[SCAN] yttrium orthoniobate (space group #4): computed widest gap near the Fermi level = 3.096 eV, computed gap between filled and empty levels = 3.096 eV; vs measured: YNbO4 (C2/c): band gap = 4.1 eV
[PBE+U] TiO2(B) (space group C2/m), (100) surface, 5.8 Å film: surface energy = 0.51 J/m2; vs measured: TiO2 (rutile, P42/mnm): mean surface energy = 2.2 J/m² (anhydrous surface)
[PBE] GaAlNAs (space group #156): density of states within about 0.4 eV of the Fermi level = 0.133 states/eV per atom
[PBEsol] Sr2H2ClBr (space group P4mm), S substituting for Cl, 1 in 4: lattice constant a = 4.121 Å, lattice constant c = 7.021 Å, mean distance from the doped site to its 14 nearest neighbours = 3.291 Å, change in volume per atom = 0.074 %